First-principles data

We ran RPBE at r2SCAN's lattice on As on Si's site next to F on O's site in α-quartz SiO2 [P3221] (charge 0, C1 symmetry) and found that its bond length r(F–Si) in the defect centre is 1.589 Å.
We ran HSE06 at r2SCAN's lattice on the F_{C}–v_{Si} center in 4H-SiC (4H structure, charge state -3, defect point group C1) and found that its bond length r(F–Si) in the defect centre is 1.616 Å.
When the Te_{Si}–F_{i} center in Si-I (q = +1, C3v) is calculated with r2SCAN meta-GGA, the F-Si bond distance at the defect in the 64-site cell with one k-point is 1.704 Å and the net μ_spin is 0 Bohr magnetons.
When the F_{O}–v_{O} center in tetragonal HfSiO4 [I4_1/amd, no. 141] (charge state +1, C1 symmetry) is calculated with r2SCAN meta-GGA, the bond length r(F–Si) in the defect centre is 1.792 Å and the net μ_spin is 0 Bohr magnetons.